Sc2AlN3 in Immm
functional: PBE
V/N: 10.6 Å^3/atom

Cd2As2O5 in P-3m1
functional: RPBE+D3
calculated band gap: 0.00 eV

silicon(IV) selenide in Ibam, fixed SiS2 cell
functional: PBE+D3(BJ)
calculated minimum direct band gap: 1.556 eV

ZrSSe in P63mc, on the lattice of MoSSe
functional: optB88-vdW
density of states N(E) averaged over approximately E_F ± 0.2 eV: 0.622 states/eV per atom